First-principles data

| Formula | Symmetry | Theory | Net magnetic moment [μB/atom] |
|---|---|---|---|
| Mn4Co3 | #148 | r²SCAN | 1.87 |
| double perovskite Sr2CrTaO6 | - | r2SCAN+U | 0.00 |